DFT results

- α-cristobalite SiO₂(101) surface with 4.9 single silanol groups per nm², gain peak (mostly the O-H stretch of weakly hydrogen-bonded OH bonded to Si) in the infrared difference spectrum (after less before, reacting groups only, field normal to the surface, 20 cm-1 line width) of the step Al-O-H* + HfCl4 → Al-O-HfCl3* + HCl (earlier: AlMe3 monomer binds at O-H and loses Me as CH4, then H2O replaces the grafted group's Me with OH, releasing CH4 (twice)), supercell cross-section 1.6 nm²: r²SCAN+rVV10 (remark: not checked against measurements; the product may have lower forms) ΔI_IR gained per cell (equal-height single line) 58 km/mol
- alpha-Al2O3 (space group R-3c), C on Al's site next to Zn on Al's site, charge +2, spin 1, about C1 symmetry, nucleus: Al with 6 O at 1.79 to 2.00 Å, 3.32 Å from the atom with the most spin: DFT-HSE06 (remark: the isotropic part lacks core polarization) ²⁷Al isotropic hyperfine coupling constant -14.1 MHz, ²⁷Al dipolar hyperfine coupling b (A_∥ = a_iso + 2b) 0.63 MHz
- interstitial gallium near the interface between amorphous SiO₂ and amorphous InGaZnO₄ in model 2, 2.3 Å inside a-SiO₂ from interface 2, O coordination number 5 (q = +3) and 1 (q = +1): TASK (remark: one site in one model; not converged with the cell's size; an unsure charge correction; its depth differs with its charge; the same calculation in HSE06 missed its lab check) (+3/+1) charge transition level above the a-InGaZnO₄ VBM 2.06 eV
- trigonal LiNbO₃, Fe_Nb center: DD-RSH-CAM (remark: less sure for a partly filled d or f shell; the carriers may be the host's own; a charge may not be stable; this method missed its lab check) transition level ε(+5/+4) measured from the VBM 1.63 eV, transition level ε(+5/+4) measured down from the CBM 4.57 eV
- SiO₂/Si₀.₇₅Ge₀.₂₅(001) interface with the Si₀.₇₅Ge₀.₂₅ strained to Si, Si dangling bond (backed by two Si and one Ge, a model of the Pb1 centre) near the interface, 1.0 Å into the Si0.75Ge0.25 from interface 1, total charge 0, reaction: Si• + H2S → Si-SH + H: r²SCAN + harmonic transition-state theory (remark: one path at one site in one model; an end point may not be fully relaxed; only H's modes are counted; no tunnelling; not checked against measurements) forward H/D kinetic isotope effect at 125 °C 4.8, forward H/D kinetic isotope effect at 400 °C 2.5
- amorphous In-Ga oxide (In:Ga = 1:5), In atom (bonded to 6 O at 2.11 to 2.46 Å), defect-free, quenched sample 6: r²SCAN with semicore states (remark: such values missed their lab check, which had only other elements; a learned potential made the glass) C_Q (e²qQ/h) of ¹¹⁵In 179 MHz
- wurtzite ZnO, Sn_Zn-F_O, global-minimum configuration found for each charge state: DFT-r2SCAN (remark: not checked against measurements) V_rel (q = +1, E_F = VBM) 12.5 Å^3, V_rel (q = +1, E_F = CBM) 14.1 Å^3, rate of change of the formation energy with equibiaxial tensile strain in (001), charge +1, Fermi level at the top of the valence band -154 meV/%, minimum ∂E_form/∂ε over orientations, uniaxial tension along [100] with lateral relaxation, charge state +1, Fermi level at E_v -52 meV/%, formation energy change per unit tensile strain under [100] uniaxial stress, highest value over orientations, q = +1, E_F at the valence band maximum -18 meV/%
- tetragonal rutile SnO₂, Zn_Sn-Sb_Sn, charge +1, spin 1, about C1 symmetry, nucleus: Sn with 6 O at 2.02 to 2.17 Å, 4.92 Å from the atom with the most spin: DD-PBE0 on HSE06 geometries spin-up minus spin-down electron count in the atom's Voronoi cell -0.007 electrons